Computed values

| crystal | space group | system | method | result |
|---|---|---|---|---|
| Ir3Ru3MoTa | P-6m2 | - | PET-OMAD-S (machine-learned potential) | volume per atom 14.2 Å^3/atom |
| Sc3GeO | Pm-3m | lattice fixed to that of Sc3SnO | PBEsol | electronic density of states near the Fermi level (within about 0.2 eV) 0.990 states/eV per atom; orientationally averaged unscreened plasma frequency 4.370 eV; directionally averaged resistivity–mean free path product 9.258 10⁻¹⁶ Ω m² |